Computed values

Compound; Space group; Theory; Remark; Result
LaTaTcO6; No. 1; DFT (r2SCAN); -; "site magnetic moment (max.) 1.55 μ_B; J_s 0.00 T; energy of the lowest non-ferromagnetic order relative to the ferromagnetic state -97 meV per magnetic atom"
NiMo2O7; P-1; r²SCAN+U+rVV10; -; "site magnetic moment (max.) 1.67 μ_B; J_s 0.00 T; energy of the lowest non-ferromagnetic order relative to the ferromagnetic state -3 meV per magnetic atom"
Ti2O3; C2/c; r²SCAN+U; -; "site magnetic moment (max.) 0.64 μ_B; J_s 0.00 T; energy of the lowest non-ferromagnetic order relative to the ferromagnetic state -16 meV per magnetic atom"
Mg3Fe9O15N; No. 160; hybrid DFT (HSE06); -; "site magnetic moment (max.) 4.03 μ_B; J_s 0.98 T; energy of the lowest non-ferromagnetic order relative to the ferromagnetic state -174 meV per magnetic atom"
Cs2KNiF6; No. 139; r²SCAN+U; the magnetic order is undecided; "site magnetic moment (max.) 0.91 μ_B; J_s 0.07 T; energy of the lowest non-ferromagnetic order relative to the ferromagnetic state 0.0 meV per magnetic atom"
ScVIr5SnB2; No. 26; DFT (r2SCAN); -; "site magnetic moment (max.) 1.86 μ_B; J_s 0.00 T; unsigned degree of spin polarisation at E_F 0.00 %; energy of the lowest non-ferromagnetic order relative to the ferromagnetic state -63 meV per magnetic atom"
Ta2Fe3Co; P63/mmc; DFT (r2SCAN); -; "site magnetic moment (max.) 2.48 μ_B; J_s 1.19 T; unsigned degree of spin polarisation at E_F 3 %; energy of the lowest non-ferromagnetic order relative to the ferromagnetic state 9 meV per magnetic atom"
Ca6BiO8; No. 225; DFT (r2SCAN); the magnetic order is undecided; "site magnetic moment (max.) 0.05 μ_B; J_s 0.02 T; unsigned degree of spin polarisation at E_F 32 %; energy of the lowest non-ferromagnetic order relative to the ferromagnetic state 1 meV per magnetic atom"
KFe2Ge3O8(OH)3; No. 176; r²SCAN+U; -; "site magnetic moment (max.) 4.03 μ_B; J_s 0.00 T; energy of the lowest non-ferromagnetic order relative to the ferromagnetic state -7 meV per magnetic atom"
CoNiIr3In2; No. 194; DFT (r2SCAN); -; "site magnetic moment (max.) 2.12 μ_B; J_s 0.49 T; unsigned degree of spin polarisation at E_F 41 %; energy of the lowest non-ferromagnetic order relative to the ferromagnetic state 21 meV per magnetic atom"
Mg2AlCr2F15; No. 1; r²SCAN+U; the magnetic order is undecided; "site magnetic moment (max.) 1.61 μ_B; J_s 0.18 T; energy of the lowest non-ferromagnetic order relative to the ferromagnetic state 0.0 meV per magnetic atom"
HfTi2O5; No. 15; r²SCAN+U; the magnetic order is undecided; "site magnetic moment (max.) 0.67 μ_B; J_s 0.25 T; energy of the lowest non-ferromagnetic order relative to the ferromagnetic state 0.0 meV per magnetic atom"
CaLa2IrO6; No. 11; r²SCAN+rVV10; the magnetic order is undecided; "site magnetic moment (max.) 0.45 μ_B; J_s 0.00 T; unsigned degree of spin polarisation at E_F 0.00 %; energy of the lowest non-ferromagnetic order relative to the ferromagnetic state -2 meV per magnetic atom"
Ni3TiTe5; P21/m; r²SCAN+rVV10; the magnetic order is undecided; "site magnetic moment (max.) 0.22 μ_B; J_s 0.02 T; unsigned degree of spin polarisation at E_F 24 %; energy of the lowest non-ferromagnetic order relative to the ferromagnetic state 1 meV per magnetic atom"
SrLaFe2HO5; No. 123; r²SCAN+U; -; "site magnetic moment (max.) 3.71 μ_B; J_s 0.00 T; energy of the lowest non-ferromagnetic order relative to the ferromagnetic state -388 meV per magnetic atom"
chromium tetraphosphide; No. 14; r²SCAN+rVV10; -; "site magnetic moment (max.) 2.31 μ_B; J_s 0.34 T; unsigned degree of spin polarisation at E_F 24 %; energy of the lowest non-ferromagnetic order relative to the ferromagnetic state 7.8 meV per magnetic atom"